Calculations on the bond-breaking step CH3CH2OH* → CH3CHOH* + H* on fluorine-precovered rhodium (111), 9.9 F nm⁻² (lateral cell area: 1.01 nm²) with rev-vdW-DF2 (remark: this method missed its lab check on clean surfaces' barriers; includes a transfer of charge that depends on the cell, and is probably overstated) yield a reverse reaction barrier with respect to separately adsorbed products of 1.22 eV.